Calculated properties

Formula  Space group  Functional  Average volume per atom [Å³ per atom]
hexagonal Al<sub>8</sub>H<sub>8</sub>Mo<sub>3</sub>N<sub>16</sub>V  P6<sub>3</sub>/mmc  r2SCAN  9